- asymmetric coincidence boundary in fcc Rh (Σ27, 35.4°, (1 -4 1)∥(-11 -4 5)) with an O interstitial, site ranked 3 of 146 from the most stable by a learned potential, 1.09 solute atoms per nm²: DFT-r2SCAN nearest-neighbor O-Rh distance (shortest) 1.98 Å, Bader-analysis charge state of the oxygen solute (negative = electrons gained) -0.87 e, Voronoi volume of the O solute 12.7 Å^3